Crystal, Space group, Case, Method, Remark, Result
In2SeS, P-3m1, "sheet, 3 layers", HSEsol, -, calculated smallest direct gap 1.743 eV
H2CrO2, "Cmc2_1, no. 36", "two-dimensional (2D) nanosheet, 2 monolayers", rVV10, not the ground state, cleavage energy 0.9 J/m²
In4GaP3As2, Cm, "neutral Ga-on-In antisite (site 1 of 4), 30-atom cell, from the pure elements", DFT-PBEsol, -, defect formation energy -0.2 eV
(11-20) GeSi2C2Sn surface, "P3m1, no. 156", 5.2 Å thick film, DFT-PBEsol, -, density of states within about 0.2 eV of the Fermi level 0.318 states/eV per atom
tungstenite (WS2), "P6_3/mmc, no. 194", "two-dimensional (2D) nanosheet, number of layers: 1", LDA (VWN), -, mean electron mass 0.31 electron masses
HgS, -, "(110)-oriented slab, about 10 Å thick, with tellurium in place of the outermost sulfur", HSE06@PBE, -, ionization potential 5.0 eV
Re2AlB2, "Cmmm, no. 65", "neutral Vac_B defect, supercell of 25 atoms", DFT-r2SCAN, -, density of states within about 0.4 eV of the Fermi level 0.259 states/eV per atom
(100) NaAlSi surface, "P4/nmm, no. 129", 8.2 Å thick film, PET-MAD-S 1.6 (machine-learned potential), -, surface energy 0.7 J/m²
(100) Al2SeS surface, "Pmn2_1, no. 31", 3.7 Å thick film, DFT-r2SCAN, -, electron affinity 3.3 eV
LuScGeSiO7, "P1, no. 1", -, MACE-MPA-0 (machine-learned potential), -, energy of formation -3.1 eV per atom
(010) SnPbSi4Ge6 surface, "Cm, no. 8", 12.2 Å thick film, DFT-PBE, -, calculated band gap 0.0 eV
InGa2Al2As5, "I-4m2, no. 119", -, DFT-PBEsol, -, volume 24 Å³ per atom